Task: estimate the ωB97X-D3(BJ) result for an intermediate of the gas-phase ligand exchange Nb((CH3)3CN)(N(CH3)2)3 + SiH2Cl2 → Nb((CH3)3CN)(N(CH3)2)2Cl + SiH2ClN(CH3)2 (multiplicity 1, old and new bonds coexisting, off-pathway).
Answer: length of the Nb–N bond that is cleaved in the reaction 2.19 Å, MBO of the Nb–N bond that breaks in the reaction 0.48, length of the Si–Cl bond that is cleaved in the reaction 2.15 Å, MBO of the Si–Cl bond that breaks in the reaction 0.84, separation of the niobium and chlorine atoms between which the reaction forms a bond 2.85 Å and Nb-Cl MBO (bond formed on reaction) 0.37

Task: estimate the r²SCAN+rVV10 result for the reaction Si-O + NH3 → Si-NH2 + H-O of one molecule with one Si-O bond in amorphous SiO_x (x = 1.75) in a supercell of composition Si40O70 (in the product structure for one 1.63 Å bond of the attacked SiO4 unit, selected for low transition-state energy, the leaving O bridging 2 Si at an angle of 137°) (remark: the glass is a bond-switching model).
Answer: Si–O distance for the scissile bond (attacked to departing atom) 2.90 Å, distance between the attacked Si and the N of the molecule 1.72 Å, interatomic distance between the reacting molecule's N and the migrating H 1.71 Å and separation between the departing oxygen and the hydrogen being transferred 0.99 Å

Q: What does r²SCAN-D4//ωB97X-D3(BJ) give for the gas-phase dissociative ionization e⁻ + TiCp(NH2)2 → TiCp(NH2)⁺ + NH2 + 2 e⁻ (remark: not checked against measurements)?
A: The thermochemical threshold E_th(0 K) is 9.81 eV.

Q: What does rev-vdW-DF2//r²SCAN+rVV10 give for the reaction O-H* + Hf(NMe2)4 → O-Hf(NMe2)3* + HNMe2 (Hf(NMe2)4 = tetrakis(dimethylamido)hafnium) at a full inhibitor layer of bis(dimethylamino)dimethylsilane (bound by SiMe2(NMe2)2 + H* → SiC4H12N* + C2H7N; 2.3 per nm²) on hydroxylated ZrO2(-111) in the monoclinic phase, with 4.5 bridging OH/nm² (1.33 nm² periodic slab model) (remark: not checked against measurements; from a constrained structure, not a true saddle; the reference layer relaxed to a lower form)?
A: The ΔE_TS (vs. separated reactants) is 5.15 eV, the activation barrier relative to the adsorbed state is 5.63 eV and the change in transition-state energy on inhibition, inhibited minus uninhibited, most favourable site on each surface is 7.04 eV.

Q: What does CCSD(T)//ωB97X-D3(BJ) give for dissociative electron capture by gaseous MoOBr3 to give MoOBr2 + Br⁻ (remark: not checked against measurements; some of this molecule's thresholds have a large triples correction)?
A: The thermochemical threshold E_th(0 K) is -0.54 eV.

Q: What does r²SCAN+rVV10//rev-vdW-DF2 give for CH2CO* dissociation to CHCO* + H* at the (110) surface of molybdenum (remark: not checked against measurements)?
A: The ΔE_r (each adsorbed species calculated separately) is -0.65 eV.

Task: estimate the DFT (r2SCAN) result for an O vacancy holding one H in amorphous In-Ga oxide (In:Ga = 3:1) (charge +1, with H bonded to In at 1.86 Å, In at 1.91 Å, and 2.37 Å from the nearest O) (remark: a learned potential made the glass; this method's wavenumbers just missed their lab check).
Answer: highest H vibrational frequency in the harmonic approximation 1378 cm-1 and Q_B(H) -0.44 e

Q: What does HSE06 (relaxed in HSE06) give for F-doped amorphous Ga-Zn-O (one F_O, Ga:Zn = 1:2) (first shell of the O site before the defect is introduced: Ga at 1.87 Å, Zn at 1.99, 2.20 and 2.21 Å) (remark: a learned potential made the glass; not checked against measurements; one site in one model)?
A: The (−/+) transition level below the conduction band is 0.02 eV.

Task: estimate the RPA@PBEsol//r²SCAN+rVV10 result for acetic acid adsorbed on bare α-Al2O3(0001) (non-dissociative adsorption, θ = 0.73 nm⁻²) (remark: at best metastable, as a reacted form is lower in r2SCAN+rVV10).
Answer: adsorption energy (negative if bound) -1.48 eV

Q: What does optB86b-vdW on r²SCAN geometries give for diffusion of interstitial Ag in CoSi2 in Fm-3m, No. 225 (remark: not checked against measurements)?
A: The energy cost of the true interstitial over the most stable form, where it replaces a host atom on its site is 0.51 eV.

Task: estimate the HSE06 on r²SCAN geometries result for a Zn atom (bonded to 4 O at 1.94 to 2.01 Å) in amorphous InGaZnO4 of low density (4.75 g/cm³) (defect-free, quenched sample 5) (remark: such values missed their lab check; a learned potential made the glass).
Answer: ⁶⁷Zn quadrupolar coupling constant C_Q -14.8 MHz

Task: estimate the scalar-relativistic Hartree-Fock result for a pair of neutral Li and Na atoms in vacuum (lowest state found, impact parameter b = 0, vs. E_cm) (remark: not checked against measurements).
Answer: minimum approach distance at an energy of 1 eV 2.014 Å, minimum approach distance at an energy of 3 eV 1.530 Å, minimum approach distance at an energy of 10 eV 1.069 Å, minimum approach distance at an energy of 30 eV 0.802 Å, minimum approach distance at an energy of 100 eV 0.557 Å and minimum approach distance at an energy of 300 eV 0.3323 Å

Task: estimate the ωB97X-D3(BJ) result for the gas-phase ligand-exchange TS for SiCl4 + AlH3 → SiHCl3 + AlH2Cl (step 2 of 2 on the singlet surface).
Answer: magnitude of the imaginary wavenumber 96 cm-1, r(Si–Al) for the extra bond linking the two reactants 2.88 Å, MBO of the extra Si–Al bond between the two reactants 0.18 and sum of Hirshfeld charges on the atoms of the first reactant -0.03 e

Task: estimate the rev-vdW-DF2 result for the band of the Si-N stretch of NH2 bonded to Hf and Si (one mode per cell) at the reacting site after the step N-H* + HfCl4 → N-HfCl3* + HCl on (NH2 + H)/Si(100)-(2×1) with one pair on every dimer and all pairs oriented alike along the row (slab model with a cell area of 1.2 nm²) (remark: the product may have lower forms).
Answer: ω_harm 635 cm-1

Q: What does HSE06-D3(BJ)//r²SCAN+rVV10 give for the reaction Hf(CO)* + CO(g) → Hf(CO)2* at a top Hf atom (originally bonded to already come out onto the surface, 6.3 Å from its site, and has 6 F) on F-terminated m-HfO2(-111) (18.3 F nm⁻²) (1.31 nm² cell of a rebuilt version of the surface) (remark: not checked against measurements; a state may be metastable; the surface has many rebuilt forms, and lower ones may exist; the surface is metastable, as it has a lower form)?
A: The ΔE_uptake of the ligand is -0.51 eV.

Task: estimate the HSE06+rVV10 on r²SCAN+rVV10 geometries result for isolated Cd atom on a suspended pristine 1H-MoTe2 monolayer (remark: the same calculation in r2SCAN+rVV10 missed its lab check).
Answer: E_ads at the most favorable site, referenced to the isolated atom, positive for binding 0.28 eV and ΔE_TS for atom permeation, referenced to the gas-phase atom 2.78 eV

Task: estimate the PBEsol on HSE06 geometries result for a F substitutional on O next to a P substitutional on Si (F_{O}–P_{Si}) in α-quartz SiO2 in P3221, No. 154 (charge -1, spin 1/2, about C1 symmetry, nucleus: O with 1 Si at 1.61 Å and 1 P at 1.62 Å, 1.62 Å from the atom with the most spin) (remark: this charge is never the stable one).
Answer: ¹⁷O isotropic hyperfine coupling constant -5.02 MHz, electron–nuclear dipolar coupling constant T for ¹⁷O (A∥ = A_iso + 2T) -3.72 MHz, nuclear quadrupole coupling constant of ¹⁷O -6.97 MHz and spin density integrated over the atom's Voronoi cell 0.029 electrons

Q: What does RPBE//rev-vdW-DF2 give for the reaction hfac* + CH3CH2OH* → Hhfac* + CH3CH2O* on Cu(111) (Hhfac: hexafluoroacetylacetone (enol), hfac: hexafluoroacetylacetonate) (remark: not checked against measurements)?
A: The ΔE_r (each adsorbed species calculated separately) is -0.18 eV.

Q: What does r²SCAN+rVV10 on rev-vdW-DF2 geometries give for an ordered monolayer of the carboxylic acid C3H6O2 (R-COOH → RCOO* + ½ H2, R = ethyl) on bare Co(0001) substrate (surface density 4.76 molecules per nm², 1 in each cell) (remark: this kind of calculation missed its lab check; such changes were mostly too negative)?
A: The ΔΦ is -1.63 eV.

Task: estimate the TASK on r²SCAN geometries result for In2O3 (cubic, Ia-3) with a substitutional Zr content of 9.5×10²⁰/cm³ (3.12% of In lattice sites) (uncharged dopants in a regular array, each next to 6 oxygen atoms, r2SCAN lattice as before doping, point symmetry 2 at the dopant, SOC ignored) (remark: not checked against measurements; another form is close in energy, and other methods may prefer it).
Answer: doping-induced valence band edge shift (aligned at the host cores) -0.056 eV, Bloch character retained by the valence band edge 94 %, atom-projected weight of Zr at the valence band edge E_V 0.0 %, dopant-induced CB edge shift (host-core reference) 0.013 eV, fraction of spectral weight preserved at the conduction band edge 98 % and Zr-projected weight of the conduction-band edge 0.5 %

Q: What does PBE0-D3(BJ)//ωB97X-D3(BJ) give for the formation of the NH3⁺/TiCl3⁻ ion pair in electron collisions with free TiCl3(NH3) molecules (remark: not checked against measurements)?
A: The thermochemical threshold E_th(0 K) is 9.25 eV.

Q: What does DFT (LDA) give for rock-salt Zn0.67Mg0.33O doped with 8.33 at.% Sr (cation basis) (zero stress, one Zn28Mg16Sr4O48 special quasirandom structure (SQS)) (remark: not checked against measurements)?
A: The a-axis length is 4.283 Å.

Q: What does CCSD(T)//ωB97X-D3(BJ) give for gaseous SnH3(NHMe) (name: trihydrido(methylamido)tin) (remark: not checked against measurements; the ion is at best metastable)?
A: The electron affinity (adiabatic) is -0.31 eV and the VDE of the anion is 0.97 eV.

Task: estimate the ωB97X-D3(BJ) result for the product complex of the gas-phase protolysis NiCp2 + HCl → NiCpCl + CpH (S = 1).
Answer: length of the Ni–C bond that is cleaved in the reaction 2.48 Å, MBO of the Ni–C bond that breaks in the reaction 0.41, length of the H–Cl bond that is cleaved in the reaction 4.96 Å, MBO of the H–Cl bond that breaks in the reaction 0.00, separation of the nickel and chlorine atoms between which the reaction forms a bond 2.18 Å and Ni-Cl MBO (bond formed on reaction) 0.88

Q: What does harmonic transition-state theory on RPBE//rev-vdW-DF2 give for CH3N(CH2)CH3* dissociation to CH3N(CH)CH3* + H* at the (110) surface of tungsten?
A: The log10(k_1/s⁻¹), forward step, T = 200 °C is 8.6, the log10(k_1/s⁻¹), forward step, T = 300 °C is 9.4, the log10(k_1/s⁻¹), forward step, T = 400 °C is 10.0 and the log10 k_b (s⁻¹ per site, unit coverages) at 300 °C is 4.3.

Q: What does HSE06 on r²SCAN geometries give for a Ga atom (bonded to 5 O; to 4 O without the defect; 2.97 Å from the defect) at interstitial H (charge -1; as a hydroxyl; nearest metals Ga at 2.5 Å, Ga at 2.5 Å, Ga at 2.8 Å, Ga at 3.0 Å and Ga at 3.0 Å) in non-crystalline Ga2O3 (remark: such values missed their lab check; a learned potential made the glass; metals trap two of the electrons, and in HSE06 such forms are almost never as stable as charge +1; includes a lasting rearrangement of the glass; the sign means little, as η is near 1)?
A: The ⁷¹Ga QCC (C_Q) is -18.6 MHz.

Q: What does r²SCAN+rVV10 give for Ir on Pt's site beside a vacancy of Se in free-standing monolayer 1T-PtSe2?
A: The most stable charge state for E_F at midgap is 0.00 e.

Task: estimate the LAK ΔSCF on r²SCAN geometries result for a Zn atom (neighbours O at 1.94, 1.99 and 2.14 Å; H at 1.58 Å; nearest metal Zn at 2.77 Å; 1.58 Å from the defect) at an O vacancy holding one H (charge -1; as H on metal; the missing O was bonded to 2 In and 2 Zn; nearest metals Zn at 1.8 Å, In at 2.0 Å, Zn at 2.3 Å, In at 2.7 Å and In at 3.7 Å) in amorphous In-Ga-Zn-O (In:Ga:Zn = 5:1:6) (remark: not checked against measurements; a learned potential made the glass; it may ionize in a larger cell; metals trap two of the electrons, and in HSE06 such forms are almost never as stable as charge +1; without the cell's charged background, about 0.2 eV higher per unit of positive charge).
Answer: E_B(Zn 2p) − ⟨E_B(Zn 2p, defect-free film)⟩ 0.06 eV

Task: estimate the r²SCAN + T-matrix and Boltzmann transport result for a Cl substitutional (Cl_{C}) in diamond (C) (q = +2, 1 unpaired spin, defect density 1e20 cm⁻³, without phonon-carrier scattering) (remark: this method missed its lab check on dopants that give free carriers; leaves out scattering by the defect's spin or reorientation).
Answer: k_L (T = 300 K, boundary scattering length 20 nm) 59.9 W/m-K, k_L (T = 300 K, boundary scattering length 100 nm) 147 W/m-K and k_L (T = 300 K, boundary scattering length 1000 nm) 260 W/m-K

Task: estimate the r²SCAN-D4//ωB97X-D3(BJ) result for the gas-phase ion-pair formation e⁻ + AlCl3(CO) → AlCl3⁻ + CO⁺ + e⁻ (remark: not checked against measurements).
Answer: thermochemical threshold E_th(0 K) 12.94 eV

Q: What does HSE06 + Boltzmann transport with a constant mean free path give for half-Heusler MgNiBi (cell and coordinates from the r²SCAN meta-GGA) (remark: the same calculation in r2SCAN missed its lab check)?
A: The 295 K Hall concentration (unsigned, from the mean Hall coefficient) is 2.98 ×10²² cm⁻³ and the Hall mobility μ_H at 295 K per nanometer of mean free path is 1.87 cm² V⁻¹ s⁻¹.

Task: estimate the B2GP-PLYP-D3(BJ)//ωB97X-D3(BJ) result for the gas-phase dissociative ionization e⁻ + GeMeEt → GeEt + CH3⁺ + 2 e⁻ (remark: not checked against measurements).
Answer: thermochemical threshold E_th(0 K) 12.46 eV